First-principles data

Calculations on an In atom (with a share of the trapped electrons; neighbours O at 2.07 and 2.21 Å; nearest metal Ga at 2.78 Å; 3.59 Å from the defect) at interstitial H (charge -1; as a hydroxyl; nearest metals In at 2.6 Å, Ga at 2.6 Å, Ga at 3.1 Å, In at 3.3 Å and Ga at 3.4 Å) in low-density amorphous InGaZnO4 (5.53 g/cm³) with HSE06 ΔSCF on r²SCAN geometries (remark: not checked against measurements; a learned potential made the glass; metals trap two of the electrons, and in HSE06 such forms are almost never as stable as charge +1; without the cell's charged background, about 0.2 eV higher per unit of positive charge) yield an indium 3d core-level binding energy minus its mean value in the film without defects of -0.01 eV.